formula & symmetry & case & functional & result \\
\hline
hexagonal BiIn2(11-20) surface & P63/mmc, #194 & - & r2SCAN+rVV10 & E_surf 0.44 J/m^2 \\
Ta4CoC2 & Cmcm & - & LDA & dimensionless spin-fluctuation-mediated repulsion μₛ 0.31 \\
rhombohedral Zn3RuSc2 & R-3m, #166 & - & r2SCAN with the coupling to phonons & linear specific heat coefficient γel (r2SCAN, incl. any SOC correction) 11.09 mJ/(mol K²) \\
cubic ordered Mg0.25Cd0.75Se & P-43m, #215 & temperature: 600, bands: hse06, carriers: holes, doping: 19 & strained cells' stresses (r2SCAN+rVV10) & longitudinal modulus used as AMSET input 73 GPa \\
tetragonal Ga2Nb3 & P4/mbm, #127 & - & r²SCAN & r2SCAN square-wire resistivity ρ (w = 8 nm, T = 300 K, any SOC correction included) 24.0 μΩ cm; Drude relaxation time at room temperature (r2SCAN, with any spin-orbit correction) 18.8 fs; phonon-limited resistivity at 77 K from the Ziman formula (r2SCAN, including any spin-orbit correction) 2.55 μΩ cm; bare plasma frequency from the r2SCAN functional, after any correction for spin-orbit effects 3.72 eV; phonon-limited TCR at room temperature (r2SCAN, including any SOC correction) 0.371 % per K; resistivity along the most resistive direction divided by that along the least resistive (r²SCAN, any spin-orbit correction included) 2.15 \\
orthorhombic PtFeO4 & Cmmm, #65 & - & r2SCAN+U & volumetric mass density 8.13 g cm⁻³; decomposition energy ΔEd (compound minus competing phases) 21 meV/atom; Fermi-level density of states 0.41 per eV per atom \\
Nb2AlC MAX phase & P63/mmc & - & G0W0@r2SCAN & G0W0 quasiparticle lifetime of electrons 2 eV above the Fermi level 8.3 fs; G0W0 electron inelastic mean free path at 2 eV 3.2 nm; G0W0 electron inelastic mean free path at 5 eV 0.8 nm; hot-hole lifetime at 2 eV (G0W0) 9.0 fs; hole IMFP at 2 eV (G0W0) 2.7 nm \\
triclinic SnK2S3 & P-1, #2 & - & Kwant, on bands from HSE06 with spin-orbit coupling & J_peak (forward tunnelling) -5.2 log₁₀ of A/cm²; zero-bias specific tunnel resistance 3.19 log₁₀ of Ω cm²; J_tunnel at 0.3 V reverse bias -1.5 log₁₀ of A/cm² \\